Task: estimate the DFT (r2SCAN) result for V4GaAl4 [I4/mmm, No. 139].
Answer: reflectance (450 nm) 53 %, reflectance (550 nm) 56 %, reflectance (633 nm) 52 % and reflectance (650 nm) 51 %

Task: estimate the DFT (r2SCAN) result for Mn2CuGa4 [I4/mmm].
Answer: width of hyperbolic range 0.00 eV and mean interband ε2 from 800 to 2500 nm 29

Q: What does DFT (r2SCAN) give for Y8AsP4S3 [R-3m]?
A: The states at the Fermi level is 0.28 per eV per atom.

Q: What does r2SCAN+rVV10 shifted to the HSE06 gap give for C13H14N4O5 [P-1]?
A: The refractive index at 589 nm (at 35° from a) is 1.53, the refractive index at 589 nm (at 45° from b) is 2.02 and the refractive index at 589 nm (at 48° from b) is 2.49.